Calculated properties

WPd2Ag in P4/mmm by MS1 -> density of states N(E) averaged over approximately EF ± 0.2 eV 0.435 states/eV per atom, average Fermi velocity 5.984 10⁵ m/s
Fe₅Pt in No. 166 by r²SCAN (remark: not the ground state) -> density of states N(E) averaged over approximately EF ± 0.2 eV 0.673 states/eV per atom, spin polarization ratio near the Fermi energy -49.46 %, largest local spin magnetic moment μ_spin 3.232 μ_B
Zr2B in R3m, (11-20) surface, 4.8 Å film by r²SCAN (remark: doubtful: the cells may differ in a second way, such as a distortion that only some of them made, so their differences needn't come from the stated change) -> density of states N(E) averaged over approximately EF ± 0.2 eV 1.031 states/eV per atom
ScNiCu in Cmcm, (100) surface, 5.9 Å film by HSE06 -> density of states N(E) averaged over approximately EF ± 0.2 eV 0.433 states/eV per atom
(100) ordered Sn₀.₅Ge₃.₅C surface in No. 119, 7.4 Å thick film by PBEsol (remark: doubtful: a label or description may not fit the structure that was computed) -> density of states N(E) averaged over approximately EF ± 0.2 eV 0.254 states/eV per atom
(001) Zr₂O surface in No. 136, 8.1 Å thick film by HSE12s -> density of states N(E) averaged over approximately EF ± 0.2 eV 0.731 states/eV per atom
(110) MnAl surface in No. 221, 6.2 Å thick film by mBEEF -> density of states N(E) averaged over approximately EF ± 0.2 eV 0.594 states/eV per atom, spin polarization ratio near the Fermi energy -55.17 %, largest local spin magnetic moment μ_spin 3.818 μ_B
SrYPt₂P₂ in No. 164 by r2SCAN+SOC -> density of states N(E) averaged over approximately EF ± 0.2 eV 0.213 states/eV per atom
FeCo3Pd2 in P-3m1, (10-10) surface, 9.0 Å film by HSEsol -> density of states N(E) averaged over approximately EF ± 0.2 eV 0.290 states/eV per atom, spin polarization ratio near the Fermi energy -17.80 %, largest local spin magnetic moment μ_spin 3.198 μ_B
(110) Zr₄Ag surface in No. 87, 10.0 Å thick film by r²SCAN -> density of states N(E) averaged over approximately EF ± 0.2 eV 1.294 states/eV per atom
(100) Nb₆WPd surface in No. 139, 11.4 Å thick film by PBEsol -> density of states N(E) averaged over approximately EF ± 0.2 eV 1.065 states/eV per atom
Ni6Cu5Al in Immm, (001) surface, 5.3 Å film by r2SCAN+rVV10 -> density of states N(E) averaged over approximately EF ± 0.2 eV 1.018 states/eV per atom